Calculated properties

According to r²SCAN on HSE06 geometries, Au on the Ga site in GaN (gallium nitride) (charge 0, spin 1, about Cs symmetry, nucleus: Au with 4 N at 2.12 to 2.20 Å, part of the defect and with the most spin) (remark: transition-metal guests' couplings missed their lab check; the ground state is unsure; the orbital term is left out, and may be large) has an isotropic hyperfine parameter a for ¹⁹⁷Au of -74.6 MHz and a dipolar part T of the ¹⁹⁷Au hyperfine coupling (A∥ = a_iso + 2T) of -5.15 MHz.

At the PBEsol level, diffusion of the interstitial O along the Σ5 (310)[001] symmetric tilt grain boundary in θ-CuAl2 (remark: not checked against measurements) shows an activation energy for migration along [001] of 0.91 eV, an activation energy for migration along [1-30] of 2.18 eV, a minimum migration barrier over directions, relative to the bulk value of -0.28 eV and a migration barrier in the easiest direction minus the bulk's, plus the segregation energy of -0.45 eV.

At the HSE06 level, vanadium on the Al site in cubic ordered AlSb0.75As0.25 (P-43m) (chemically ordered alloy) (remark: spin-orbit coupling matters here, and is left out; less sure for a partly filled d or f shell; this method missed its lab check) shows an acceptor ionization energy (0/−1) of 0.88 eV and a (0/−1) acceptor level below the conduction band of 0.55 eV.

At the r2SCAN level, an In atom (bonded to 6 O; 3.34 Å from the defect) at an O vacancy with one H 2.3 Å away (charge -1; as H on metal; the missing O was bonded to 3 In and 1 Ga; the metals nearest to the vacant site are Ga at 1.8 Å, In at 2.1 Å, In at 2.3 Å, In at 2.7 Å and Zn at 3.0 Å) in amorphous In-Ga-Zn oxide (In:Ga:Zn = 3:1:2) (remark: such values missed their lab check, which had only other elements; a learned potential made the glass; the structure isn't a minimum in HSE06; it may ionize in a larger cell; metals trap two of the electrons, and in HSE06 such forms are almost never as stable as charge +1) shows a C_Q (e²qQ/h) of ¹¹⁵In of -310 MHz and a η (EFG) of 0.25.

According to r2SCAN, N on the O site in cubic La2O3 (remark: this charge state isn't settled) has a local magnetic moment on the N atom in charge state +4, within its PAW sphere of 0.46 μ_B, a local magnetic moment on the N atom in charge state +2, within its PAW sphere of 0.47 μ_B and a local magnetic moment on the N atom in charge state 0, within its PAW sphere of 0.54 μ_B.

At the LAK on r²SCAN geometries level, an O vacancy with one H 3.4 Å away (charge 0; as H on metal; the missing O was bonded to 1 Ga and 3 Zn; the metals nearest to the vacant site are Zn at 1.7 Å, Ga at 1.8 Å, Zn at 2.0 Å, In at 3.2 Å and Ga at 3.5 Å) in amorphous In-Ga-Zn oxide (In:Ga:Zn = 3:2:1) (remark: not checked against measurements; a learned potential made the glass; this form is never the stable one in HSE06) shows a standard deviation of the full EPR spectrum due to In, Ga and H hyperfine splittings of 67.9 mT, a standard deviation σ of the entire In, Ga and H hyperfine pattern in ESR after removing the nucleus with the largest contribution of 6.8 mT and a spin PR (fraction of the ~170-atom supercell) of 0.041.

According to ωB97M-V/SMD//B3LYP-D4, aqueous Hf-O scission with F⁻ as the etching species (HfF3-OHf(OH)3 cluster for HfO2) (alternative path (not the lowest found) with the incoming ligand adding to the metal first, 3 extra explicit waters, 1 M etchant) (remark: this method missed its lab check; the metal has fewer neighbors than in many solids, so may react far more easily than its film; the metal may hold too few waters; ωB97M-V's barriers on metals are below measured ones; forms with a further bridge, which can be much lower, were left out) has a largest free energy barrier at 25 °C measured from the reactants or any preceding minimum of 71.9 kJ mol⁻¹.

At the PBEsol on HSE06 geometries level, the La–Si complex (La_Hf–Si_Hf) in ferroelectric orthorhombic HfO2 (charge 0, spin 1/2, about C1 symmetry, nucleus: Si with 4 O at 1.66 to 1.70 Å, part of the defect, 3.01 Å from the atom with the most spin) (remark: a lower, rearranged state exists; the electron may be partly the host's own; the isotropic part lacks core polarization) shows an isotropic ²⁹Si hyperfine parameter A_iso of 11.4 MHz and a b(²⁹Si) (A∥ = a + 2b) of -0.45 MHz.

At the HSE06 level, the Pt–Sb complex (Pt_Si–Sb_Si) in Si (energetically preferred configuration in each charge state) shows a variation in defect formation energy with Fermi level at the top of the valence band, charge state +1, isotropic volume change of -1.5% of 91 meV, a variation in defect formation energy with Fermi level at the top of the valence band, charge state +1, isotropic volume change of +1.5% of -89 meV, a formation energy shift for q = +1 at E_F = E_V under -2% in-plane biaxial strain on (001), energetically preferred orientation of 58 meV, a formation energy shift for q = +1 at E_F = E_V under +2% in-plane biaxial strain on (001), energetically preferred orientation of -92 meV, a formation enthalpy change of the defect in charge state +1 with uniaxial loading along [110] to -1% strain, preferred orientation, Fermi energy at the valence-band edge of 44 meV and a formation enthalpy change of the defect in charge state +1 with uniaxial loading along [110] to +1% strain, preferred orientation, Fermi energy at the valence-band edge of -86 meV.

According to PBEsol ΔSCF on r²SCAN+rVV10 geometries, an N atom (in C5H16NSi, which has no bond to the surface; bonded to H, 2 C and Si; donating an H bond to O) of reacted SiMe3(NMe2) (turned into C5H16NSi (with H from the slab, with no bond to the surface)) on α-quartz SiO2(10-10) with 7.6 vicinal silanols per nm² (coverage 0.76 per nm²) (remark: not checked against measurements; other products may be lower) has a N 1s core-electron binding energy (CEBE) relative to that of N with 2 C and one Si as bonded neighbours in the free Me3SiNMe2 molecule of 2.43 eV.

At the HISS level, substitutional Hf_Si near the interface of HfO2 with an Si(001) substrate (2.7 Å into the Si from interface 2, the lower (001) face of Si against HfO2, at a site bonded to 4 Si) (remark: one site in one model; one charge is only metastable; not converged with the cell's size) shows a thermodynamic charge-state transition energy (0/-1) from the top of the silicon valence band of 1.64 eV.

At the r2SCAN level, an O atom (bonded to 3 Ga; 2.94 Å from the defect) at interstitial H (charge -1; as a hydroxyl; nearest metals Ga at 2.5 Å, Ga at 2.5 Å, Ga at 2.7 Å, Ga at 2.9 Å and Ga at 3.1 Å) in am-Ga2O3 (remark: such values missed their lab check; a learned potential made the glass; metals trap two of the electrons) shows an oxygen-17 quadrupolar coupling C_Q of 6.31 MHz and a η (EFG) of 0.19.

According to r²SCAN ΔSCF on HSE06 geometries, an added O atom (bonded to 1 Al at 1.77 Å and 2 Ga at 1.97 to 2.01 Å; 0.8 Å into the amorphous InGa3Zn2O8 from the interface) at interstitial O (charge -2; 0.8 Å into the amorphous InGa3Zn2O8 from the interface) in a stack of a-Al2O3/a-InGa3Zn2O8 stack (remark: atoms' shifts narrowly missed their lab check; one small model of the interface; includes a wider rearrangement of the stack; atoms move off their sites) has a ΔBE(O 1s) vs. the interior mean of defect-free amorphous InGa3Zn2O8 of -0.69 eV.

According to r²SCAN+rVV10, a surface N atom (bonded to 2 Si, and to Zr of the adsorbate; level with the adsorbate-free surface's top heavy atom; one of 2 alike) beside reacted ZrCl4 (split into Cl2Zr (on N and Si) and 2 × Cl (on Si)) on bare β-Si3N4 (10-10) surface (θ = 0.76 nm⁻²) (remark: other products may be lower) has a smallest bond length d(N–Si) of 1.73 Å, a max. N-Si bond distance of 1.74 Å and an interatomic distance of the N-Zr bond (substrate to adsorbate) of 2.01 Å.

According to r²SCAN with HSE06 band edges, W at an interstitial site in tetragonal ordered In0.5Al0.5P (P-4m2) (optimal growth conditions for doping, W at -0.09 eV on a chemical-potential scale where the pure element is 0) (remark: a lower state may be missing; not checked against measurements) has a defect formation energy at the valence band maximum (q = +2) of 3.02 eV, a defect formation energy at the valence band maximum (q = +1) of 3.74 eV, a defect formation energy at the valence band maximum (q = 0) of 4.99 eV, a defect formation energy at the valence band maximum (q = -2) of 9.97 eV and a formation energy with the Fermi level at midgap of 4.88 eV.

According to r²SCAN with half a core hole, an O atom (neighbours Zn at 1.95 Å (which has 4 O), In at 2.08 Å (5 O), In at 2.13 Å (5 O)) in amorphous InGaZnO4 of low density (5.24 g/cm³) (defect-free, quenched sample 8, 1 eV broadening, energy scale calibrated to ZnO's measured peak) (remark: not checked against measurements; a learned potential made the glass) has an O K-edge σ_abs at peak 1 of 3 of 1.22 Mb, an O K-edge absorption cross section at the 2nd of 3 peaks of 0.92 Mb and an O K-edge absorption cross section at the 3rd of 3 peaks of 0.45 Mb.

At the LAK on r²SCAN geometries level, an O atom (bonded to 4 In; 3.60 Å from the defect) at an O vacancy (charge 0; the missing O was bonded to 2 In and 1 Ga; nearest metals Ga at 1.5 Å, In at 1.9 Å, In at 2.4 Å, In at 3.2 Å and Ga at 3.3 Å) in non-crystalline In-Ga oxide of metal composition In:Ga = 2:1 (remark: such values missed their lab check; a learned potential made the glass) shows an oxygen-17 quadrupolar coupling C_Q of 2.52 MHz.

According to r²SCAN+rVV10, the reaction Si-C + HBr → Si-Br + H-C of one molecule with one Si-C bond in OSG network (SiCOH) of composition Si32C16O48H32 whose bridging units are 25% CH2 (transition state for one representative 1.85 Å Si–C bond, attacked Si coordinated by 2 O and 2 C, leaving C by 2 H and 2 Si at 109°, 109° and 110° to that bond) (remark: the glass is a bond-switching model) has a Bader effective charge of the Si being attacked of 2.95 e, a net atomic charge of the leaving C from Bader analysis of -1.13 e, a Bader charge on the Br atom of the molecule of -0.64 e and a Bader effective charge of the H atom that undergoes transfer of 0.08 e.

According to ωB97X-D3(BJ), gaseous MgH(NEt2)⁻ (doublet, anion of: (diethylamido)hydridomagnesium) (remark: the ion is at best metastable) has a Mg–H distance (center to ligand) of 1.787 Å, a d(Mg–N) of 1.977 Å and a hydrogen–magnesium–nitrogen angle of 118 degrees.

According to rev-vdW-DF2, an ordered monolayer of the phosphonic acid C12H27O3P (R-PO(OH)2 → RPO3H* + ½ H2, R = dodecyl) on bare θ-TaN(0001), ending in Ta (4.48 molecules per nm², 1 per cell) (remark: not checked against measurements) has a WF of the uncoated surface of 5.32 eV.

According to CCSD(T)//ωB97X-D3(BJ), gaseous GaBr3(OMe2) (name: tribromo(dimethyl ether)gallium) (remark: not checked against measurements) has an IE_v of 10.19 eV, an adiabatic ionization energy (AIE) of 9.52 eV, an electron affinity (adiabatic, anion in loosely held pieces) of 1.20 eV and a VDE of the anion (dissociated into weakly bound fragments) of 3.33 eV.

According to HSE06 on r²SCAN geometries, an O atom (neighbours Ga at 1.84 Å (which has 4 O), Ga at 1.87 Å (4 O), Ga at 1.88 Å (5 O); 1.93 Å from the defect) at an O vacancy (charge +2; the missing O was bonded to 3 Ga; nearest metals Ga at 2.0 Å, Ga at 2.1 Å, Ga at 2.7 Å, Ga at 2.9 Å and Ga at 3.3 Å) in amorphous Ga-Zn oxide (Ga:Zn = 5:1) (remark: such values missed their lab check; a learned potential made the glass; includes a lasting rearrangement of the glass) has an oxygen-17 quadrupolar coupling C_Q of 5.52 MHz and a η (EFG) of 0.52.

At the harmonic transition-state theory on r²SCAN+rVV10//rev-vdW-DF2 level, (CH3)2NNH2* → CH3N(CH2)NH2* + H* on Ru(0001) already carrying 9.8 × 10¹⁴ CO/cm² (1.02 nm² surface supercell) (remark: the same calculation in rev-vdW-DF2 missed its lab check on clean surfaces' barriers; the layer rearranges into a higher form than its reference, and a lower one may exist; may be too fast, as any rise to the separated fragments isn't counted) shows a log10 of the forward rate constant in s⁻¹ at 200 °C of 6.9, a log10 of the forward rate constant in s⁻¹ at 300 °C of 8.0 and a log10 of the forward rate constant in s⁻¹ at 400 °C of 8.7.

At the HSE06 level, O on the As site in cubic ordered AlSb0.125As0.875 (F-43m) (ordered alloy, 24g Wyckoff site, 4-fold Al coordination, average bond length 2.47 Å) (remark: this method missed its lab check) shows a (+1/−1) transition level above the valence band of 1.01 eV and a (+1/−1) transition level below the conduction band of 0.66 eV.

According to transition-state theory with Eckart tunneling on ωB97M-V//ωB97X-D3(BJ), the gas-phase protolysis Ta(CH3)3Cl2 + HCOOH → Ta(HCOO)(CH3)2Cl2 + CH4 (remark: this method missed its lab check on rates) has a log10(k_∞/cm³ molecule⁻¹ s⁻¹) at 100 °C of -17.1, a log10(k_∞/cm³ molecule⁻¹ s⁻¹) at 200 °C of -16.8, a log10(k_∞/cm³ molecule⁻¹ s⁻¹) at 300 °C of -16.5 and a log10(k_∞/cm³ molecule⁻¹ s⁻¹) at 400 °C of -16.3.

According to optB86b-vdW on r²SCAN geometries, dissolved Ca in cubic W (Pm-3n) (remark: the same calculation in r2SCAN missed its lab check on differences between solutes) has an activation energy for vacancy-mediated diffusion at equilibrium, referenced to the most stable site of 5.62 eV.

According to LDA, polar orthorhombic (Pca21) ZrO2 with Be on 3.12% of the cation sites and compensating vacancies on 1.56% of the O sites ((111) film at 0% biaxial strain, one quasi-random Zr31BeO63 cell, uniform polarization reversal through the tetragonal structure) (remark: the same calculation in r2SCAN+rVV10 missed its lab check; real films switch at far lower fields) has a homogeneous-switching coercive field from the path's steepest slope, forward of 8.9 MV/cm and a backward-switching intrinsic E_c, from the steepest gradient of the energy–polarization path of 14.5 MV/cm.

At the B3LYP-D4/C-PCM with 12 explicit outer waters level, the aqueous species Ir(C3H2O4)(H2O)4⁺ (octahedral, singlet, ligand bound by 2 carboxyl O; ligand, in any protonation state: malonate) shows a mean iridium–carboxyl oxygen bond length of 2.029 Å, a mean Ir–O(water) bond distance of 2.071 Å, a number of solute–H···OH₂ hydrogen bonds to the outer waters of 8 and a hydrogen-bond number N_HB (donor: outer waters, acceptor: solute) of 3.

According to r2SCAN, a Zn atom (bonded to 4 O; 3.15 Å from the defect) at interstitial H (charge -1; as H on metal; nearest metals Zn at 1.6 Å, In at 1.9 Å, Zn at 2.2 Å, Zn at 3.1 Å and In at 3.2 Å) in amorphous In-Zn oxide (In:Zn = 1:5) (remark: not checked against measurements; a learned potential made the glass; usually not the lowest form at this charge; includes a lasting rearrangement of the glass; without the cell's charged background, about 0.2 eV higher per unit of positive charge; with the core hole its sign may differ) has a Zn 1s XPS binding energy shift (initial-state approximation) referenced to the mean of all Zn sites in the defect-free film of 0.22 eV and an initial-state ΔBE(Zn 1s) vs. the same atom without the defect of 0.26 eV.

At the G0W0@ωB97X-D3(BJ)//ωB97X-D3(BJ) level, gaseous NiO2 (name: nickel dioxide) (remark: not checked against measurements; a ground state's spin is unsure) shows an ionization energy of occupied level 13, counted from the highest, degenerate levels grouped of 15.5 eV, an ionization energy of occupied level 14, counted from the highest, degenerate levels grouped of 15.9 eV, an ionization energy of occupied level 15, counted from the highest, degenerate levels grouped of 16.2 eV, an ionization energy of occupied level 16, counted from the highest, degenerate levels grouped of 27.8 eV and an ionization energy of occupied level 17, counted from the highest, degenerate levels grouped of 30.3 eV.

At the r2SCAN level, Zr on the W site in cubic WN (tungsten nitride) (Pm-3m) (chemical-potential range limited by precipitation of the pure elements or by vacancies forming spontaneously, without other compounds as competing phases) (remark: not checked against measurements) shows a solution energy of Zr under W-rich conditions, relative to bulk Zr of -0.87 eV and a solution energy of Zr under N-rich conditions, relative to bulk Zr of -1.83 eV.

According to r²SCAN+rVV10, a polar Pca2_1 Hf0.5Zr0.5O2(001) slab between the Ti faces of two TiN(111) electrodes shorted together (8 cation planes thick, ordered alloy, rock-salt TiN strained to fit the film, abrupt single-domain model, polarization counted from cubic fluorite, with 1 O added for each outermost cation at its top interface, at the bottom electrode) (remark: this method missed its lab check; a band edge is near the Fermi level in r2SCAN+rVV10, so carriers may spill into the film; includes any change in the interface's bonding) has an effective screening length λ_eff of 0.048 Å.